* titanium monosilicide (TiSi) in Cmcm: r²SCAN (remark: without LO-TO splitting) highest-frequency Γ mode without LO–TO splitting 461 cm-1
* CaIn2TiO6 in R3: r²SCAN (remark: without LO-TO splitting) highest-frequency Γ mode without LO–TO splitting 644 cm-1
* SrPdPt2O6 in Cmmm: r²SCAN (remark: without LO-TO splitting) highest-frequency Γ mode without LO–TO splitting 674 cm-1
* Tl2MoCl6 in I4/mmm: r2SCAN+U+rVV10 (remark: has imaginary modes; without LO-TO splitting) highest-frequency Γ mode without LO–TO splitting 346 cm-1